Sc₂Ge₂O₇ in P2₁/c by r2SCAN, of the electrons alone, at long wavelengths -> birefringence 0.031, refractive index 1.904; vs measured: Sc2Ge2O7 (C2/m): refractive index = 1.847
SrV₂O₅ in Pmmn by Boltzmann equation in r2SCAN -> share of the lattice thermal conductivity that is tunnelling between modes at 300 K by the Boltzmann equation in r2SCAN 3.75 %, mean width of the phonons, as a share of their frequency, at 300 K by the Boltzmann equation in r2SCAN 1.56 %